DFT results

MgHf3S6 [R-3] / r²SCAN+rVV10 / magnetic moment 0.00 μB/atom
Ba₄Au₃Sn₃₁ [#160] / r²SCAN / magnetic moment 0.00 μB/atom
V₂CrMnSi [#8] / r²SCAN / magnetic moment 0.00 μB/atom
PtGa₂V₂Te₇ [#160] / r²SCAN+D4 / magnetic moment 0.00 μB/atom